Task: estimate the r²SCAN+rVV10 result for Fm-3m Rb2TeCl6(110) on I-42d CuInSe2(110).
Answer: work of separation 0.359 J/m², shortest distance across 2.28 Å and interface dipole -0.660 eV

Task: estimate the r²SCAN+rVV10 with HSE06 band edges result for P21/m In6S7(100) on P-4m2 AlInP2(100) [zincblende (110)].
Answer: valence offset (film less substrate) 1.14 eV and conduction offset (film less substrate) -0.344 eV

Task: estimate the r²SCAN+rVV10 result for a film of Ag5SbS4(010) on AlP(110).
Answer: work of separation 1.03 J/m², shortest distance across 2.30 Å and interface dipole 0.481 eV

Task: estimate the r²SCAN+rVV10 result for a film of IrGe(001) on HfSiO4(100).
Answer: shortest distance across 1.93 Å and interface dipole 0.268 eV

Task: estimate the r²SCAN+rVV10 result for P41212 Ti5Si4(101) on Fm-3m PtIn2(110).
Answer: work of separation 2.53 J/m², shortest distance across 2.41 Å and contact potential -0.00824 eV

Q: What does r²SCAN+rVV10 give for a film of Nb(111) on VH2(111)?
A: The work of separation is 3.06 J/m², the shortest distance across is 1.97 Å and the contact potential is -0.819 eV.

Q: What does r²SCAN+rVV10 give for a BiTeI/ZrSSe van der Waals heterostructure?
A: The binding energy is 11.8 meV/Å², the spacing is 3.55 Å and the interface dipole is -0.0969 eV.

Task: estimate the r²SCAN+rVV10 with HSE06 band edges result for a PtSSe/WS2 van der Waals heterostructure.
Answer: electron barrier from the lower sheet into the upper -0.0959 eV